First-principles data

A sheet of ZnSnI4Br2 was studied in rSCAN (remark: doubtful: it includes the strain energy of another functional's geometry), where its alloy formation energy referenced to the corresponding ZnSnBr6 and ZnSnI6 sheets equals 4.765 meV/atom.